We ran WC on MgYRh2Sn2 in P-3m1 (on the lattice of MgYRh2Ge2) and found that its electronic DOS in a window of about ±0.2 eV centered on the Fermi energy is 0.419 states/eV per atom.
When La2PdAs2 in P63/mmc is calculated with optB88-vdW, the electronic DOS in a window of about ±0.2 eV centered on the Fermi energy is 0.214 states/eV per atom.